{"compound": "Sc₆Cu₅Al", "space_group": "Cmmm", "method": "DFT-r2SCAN", "(ρλ)_max (worst transport axis) [×10⁻¹⁶ Ω m²]": 15.2}
{"compound": "Ir₄ZnB₃", "space_group": "Pmmm", "method": "DFT-r2SCAN", "(ρλ)_max (worst transport axis) [×10⁻¹⁶ Ω m²]": 29.4}
{"compound": "Ti₄Ni₃Rh₂", "space_group": "C2/m", "method": "DFT-r2SCAN", "(ρλ)_max (worst transport axis) [×10⁻¹⁶ Ω m²]": 22.3, "current spin polarization [%]": -3}
{"compound": "TaAlGe", "space_group": "F222", "method": "DFT-r2SCAN", "(ρλ)_max (worst transport axis) [×10⁻¹⁶ Ω m²]": 17.2}
{"compound": "La8InAl2", "space_group": "Immm", "method": "DFT-r2SCAN", "(ρλ)_max (worst transport axis) [×10⁻¹⁶ Ω m²]": 26.0}
{"compound": "BaYZn₂", "space_group": "P4/mmm", "method": "DFT-r2SCAN", "(ρλ)_max (worst transport axis) [×10⁻¹⁶ Ω m²]": 25.6}
{"compound": "Ca₂NiAtO₆", "space_group": "P2₁/c", "method": "r²SCAN+U", "(ρλ)_max (worst transport axis) [×10⁻¹⁶ Ω m²]": 752, "current spin polarization [%]": 48}
{"compound": "Nb₄AlSb₂", "space_group": "I4/mcm", "method": "DFT-r2SCAN", "(ρλ)_max (worst transport axis) [×10⁻¹⁶ Ω m²]": 79.8}